crystal	space group	case	functional	remark	net magnetic moment [μB/atom]
CaMn2As2	P-3m1	+2% biaxial strain in the (0001) plane	MS2	not the ground state; doubtful: the run may have ended in a false, metastable or unconverged electronic or spin state	0.83
AgMnInS₃	P1	+1% biaxial strain in the (001) plane	HSE06	-	0.00